DFT results

Within r2SCAN+rVV10, an isolated Ti adatom on Nb(110) (remark: functionals disagree on its spin) is found to have a shortest distance to an Nb atom at the transition state of the lowest-barrier hop of 2.56 Å, a vertical distance above the clean surface's outermost atom at the saddle of the minimum-barrier hop of 1.99 Å, a Bader charge at the transition state for the most favourable hop of 0.45 e and a magnitude of the adatom's Hirshfeld spin moment at the transition state of the lowest-barrier hop of 1.64 μ_B.